First-principles data

Formula & System & Functional & Remark & Energy of the transition state relative to the neutral passivated site alone and an electron at the conduction edge of Si0.75Ge0.25 [eV] \\
\hline
Si dangling-bond centre with three Si neighbours near the interface of SiO2 and Si0.75Ge0.25(001) strained to Si & 0.8 Å into the Si0.75Ge0.25 from interface 2, total charge -1, reaction: Si-H → bare Si + H in a nearby bond & HISS & one path at one site in one model; the same calculation in HSE06 missed its lab check & 2.69 \\